LaYSc2O6 (P4/mmm) by DFT-PBE → hole mass (harmonic mean over directions) 0.721 m_e
trigonal S1 Se1 W1 (P3m1, #156), +2.4% (0001) biaxial strain by PBE+D3(BJ) → hole mass (harmonic mean over directions) 0.698 m_e, energy relative to the unstrained cell 16.51 meV/atom, mean in-plane stress, positive in tension 5.882 GPa
orthorhombic ordered In0.75Al0.25N (Cmmm, #65) by PW91 (remark: doubtful) → hole mass (harmonic mean over directions) 0.464 m_e
tetragonal cesium tin iodide (P4/mbm, #127) by DFT-PBEsol → hole mass (harmonic mean over directions) 0.086 m_e